Simulation summary

Q: What does GGA-PBEsol give for neutral V(Br) in Cs₂SnBr₄I₂ (I4/mmm) (36-atom cell, chemical potentials of the pure elements)?
A: The formation energy is 1.38 eV.